We ran HSE on orthorhombic BaBiCuS3 in Cmcm and found that its calculated band gap is 2.34 eV.

When a (100)-oriented surface of tetragonal ordered Sc0.25In0.5Al0.25N in I-4 (9.6 Å film) is calculated with HSE, the calculated band gap is 0.82 eV.

We ran HSE on a (110)-oriented surface of orthorhombic SrCd2 in Imma (4.3 Å film) and found that its calculated band gap is 0.00 eV.

When the (0001) surface of Ti6Bi2N in P-3m1 (9.6 Å film) is calculated with r²SCAN+rVV10+SOC, the calculated band gap is 0.00 eV.

When a (11-20)-oriented surface of trigonal BaRhBiO6 in P312 (10.8 Å film) is calculated with HSE, the calculated band gap is 1.37 eV.

We ran WC on orthorhombic Y5Bi4Sb in Immm and found that its calculated band gap is 0.00 eV.

When rhombohedral ordered In0.25Al0.75Sb in R3m is calculated with GGA-PBEsol, the calculated band gap is 0.77 eV.

We ran HSE03 on BaAg2O2 in I41/amd and found that its calculated band gap is 2.83 eV.

When cubic HfU3N4 in Pm-3m is calculated with HSE, the calculated band gap is 0.00 eV.

We ran HSE on tetragonal YCo2P2 in P4/nmm and found that its calculated band gap is 0.00 eV.

We ran HSE on a (110)-oriented surface of tetragonal CoPd2Al3 in P4/mmm (6.2 Å film) and found that its calculated band gap is 0.00 eV.

We ran HISS on a (0001)-oriented surface of rhombohedral Zr3NO in R-3 (10.4 Å film) and found that its calculated band gap is 0.00 eV.